An O atom (bonded to 4 In; 3.86 Å from the defect) at two interstitial H from a split H2 (charge 0; as one H on metal and a hydroxyl; the metals nearest to either H are In at 1.8 Å, Zn at 2.3 Å, In at 2.6 Å, In at 2.8 Å and In at 3.2 Å) in amorphous In-Zn oxide (In:Zn = 5:1) was studied in LAK on r²SCAN geometries (remark: such values missed their lab check; a learned potential made the glass), where its quadrupole coupling C_Q of ¹⁷O equals -1.31 MHz.